Simulation summary

cubic ScO (scandium(II) oxide) (Fm-3m, cubic), (100)-oriented surface by r²SCAN → work function φ 2.17 eV